{"formula": "tetragonal ZrTi2AgN", "sg": "P4/mmm, no. 123", "case": "neutral titanium-on-silver antisite defect, 30-atom simulation cell", "xc": "r2SCAN+D3(BJ)-ATM", "near-Fermi-level density of states (DOS, window half-width ≈ 0.4 eV) [states/eV per atom]": 0.760}
{"formula": "monoclinic La3Ni8Au", "sg": "Cm, no. 8", "xc": "r²SCAN", "unit cell dimension a [Å]": 8.762, "lattice parameter b [Å]": 5.059, "c [Å]": 8.866}
{"formula": "monoclinic Cd2Hg2SSe3", "sg": "Pm, no. 6", "case": "sulfur-site tellurium, site fraction 1/4", "xc": "GGA-PBEsol", "computed energy gap between occupied and unoccupied states [eV]": 0.000}
{"formula": "Fe2Co4CGe2", "case": "thin film exposing the (101) face, around 12 Å thick, {111} surface in the parent cubic setting, substitutional Ir on the outermost Co sites", "xc": "HSE", "net magnetic moment μ [μ_B/atom]": 0.96}
{"formula": "tetragonal CaRuFeP2", "sg": "I-4m2, no. 119", "case": "neutral phosphorus monovacancy, 25-atom simulation cell", "xc": "r²SCAN", "remark": "doubtful", "near-Fermi-level density of states (DOS, window half-width ≈ 0.4 eV) [states/eV per atom]": 0.475, "spin polarisation near the Fermi level [%]": -7.16, "total spin magnetic moment of the cell [Bohr magnetons]": 2.887, "largest atomic spin magnetic moment [Bohr magnetons]": 2.076}
{"formula": "monoclinic GeSi4C2", "sg": "Cm, no. 8", "case": "neutral native germanium interstitial, 42-atom supercell, referenced to the pure elements", "xc": "DFT-LDA", "remark": "doubtful: it includes the strain energy of another functional's geometry", "ΔEf [eV]": 2.00}
{"formula": "zinc-blende GaN", "sg": "F-43m", "lab value": "band gap = 3.23 eV (zincblende, direct, modulated photoreflectance)", "xc": "PBE0@PBE", "computed largest gap near EF [eV]": 3.689, "computed energy gap between occupied and unoccupied states [eV]": 3.689}
{"formula": "monoclinic K2OsO2F4", "sg": "C2/m, no. 12", "xc": "HSE", "remark": "doubtful: two programs disagree under PBEsol", "volume [Å3/atom]": 15.6}
{"formula": "tetragonal TiNi4P2", "sg": "P42/mnm, no. 136", "case": "(001) surface, film 5.3 angstroms in thickness", "xc": "r²SCAN", "near-Fermi-level density of states (DOS, window half-width ≈ 0.2 eV) [states/eV per atom]": 0.950}
{"formula": "rhombohedral Co2Ni2Cu3", "sg": "R-3m, no. 166", "xc": "SevenNet-0 (machine-learned potential)", "bulk modulus [GPa]": 188}
{"formula": "trigonal Ca2PbBr6", "sg": "P-31m, no. 162", "case": "(10-10) surface, film 6.3 angstroms in thickness", "xc": "HSE", "computed smallest direct gap [eV]": 4.487}
{"formula": "cubic Sc5CuS8", "sg": "F-43m, no. 216", "case": "neutral copper-on-sulfur antisite defect (next to 4 Sc), 28-atom supercell, referenced to the pure elements", "xc": "r²SCAN", "ΔEf [eV]": 5.67}
{"formula": "monoclinic W2Re2MoS6Se4", "sg": "Cm, no. 8", "xc": "rev-vdW-DF2", "enthalpy of formation [eV/atom]": -0.62}
{"formula": "hexagonal Ni2Ge", "sg": "P-62m, no. 189", "xc": "GGA-PBEsol", "near-Fermi-level density of states (DOS, window half-width ≈ 0.4 eV) [states/eV per atom]": 0.509}
{"formula": "trigonal TiCo2P2", "sg": "P-3m1, no. 164", "case": "cobalt-site iron, Fe doping level: 25%", "xc": "vdW-DF2", "near-Fermi-level density of states (DOS, window half-width ≈ 0.4 eV) [states/eV per atom]": 0.914}
{"formula": "monoclinic Y2Rh2Zn", "sg": "C2/c, no. 15", "xc": "vdW-DF3-opt2", "near-Fermi-level density of states (DOS, window half-width ≈ 0.2 eV) [states/eV per atom]": 0.533}
{"formula": "tetragonal SrCuGaSi2", "sg": "I-4m2, no. 119", "case": "(100) surface, film 8.5 angstroms in thickness", "xc": "HSEsol", "computed band gap [eV]": 0.00}
{"formula": "tetragonal Cs2AgCl7", "sg": "I4/mmm, no. 139", "xc": "r²SCAN", "computed smallest direct gap [eV]": 1.073}
{"formula": "tetragonal Rb2CdF4", "sg": "I4/mmm, no. 139", "xc": "HSE", "volume [Å3/atom]": 19.8}
{"formula": "SnPtS2Te2", "sg": "P3m1", "case": "Br substituting for S (site 1 of 2), 1 in 8", "xc": "vdW-DF", "remark": "doubtful: it includes the strain energy of another functional's geometry", "substitution energy [eV]": -0.57}
{"formula": "monoclinic Cs4Pd2Te3Se", "sg": "Pm, no. 6", "xc": "r²SCAN", "volume [Å3/atom]": 37.1}
{"formula": "orthorhombic Sc2Ti2MoAl3", "sg": "F222, no. 22", "xc": "HSE", "computed band gap [eV]": 0.00}
{"formula": "monoclinic NaRuO3", "sg": "C2/m, no. 12", "xc": "HSE", "remark": "doubtful: it includes the strain energy of another functional's geometry", "enthalpy of formation [eV/atom]": -1.05}
{"formula": "cubic ScTaCr4", "sg": "F-43m, no. 216", "case": "scandium-site titanium, site fraction 1/4", "xc": "r2SCAN+SOC", "near-Fermi-level density of states (DOS, window half-width ≈ 0.4 eV) [states/eV per atom]": 0.570}